First-principles data

We ran r2SCAN+rVV10 on TlCu$_{2}$Se$_{2}$ (I4/mmm) and found that its volumetric mass density is 7.86 g/cc, its energy above the convex hull of competing phases is -49 meV atom⁻¹, its cohesive energy is 3.52 eV atom⁻¹ and its DOS(E$_{F}$) is 0.43 per eV per atom.
When K$_{3}$BiAs$_{2}$ (C2) is calculated with DFT-r2SCAN, the volumetric mass density is 3.71 g/cc, the energy above the convex hull of competing phases is 37 meV atom⁻¹ and the cohesive energy is 2.28 eV atom⁻¹.
We ran DFT-r2SCAN on Sr$_{2}$AsCl (Pnma) and found that its volumetric mass density is 3.91 g/cc and its cohesive energy is 3.92 eV atom⁻¹.
When AcMg$_{3}$N$_{3}$ (P6$_{3}$/mmc) is calculated with DFT-r2SCAN, the volumetric mass density is 5.40 g/cc, the energy above the convex hull of competing phases is 114 meV atom⁻¹ and the cohesive energy is 4.20 eV atom⁻¹.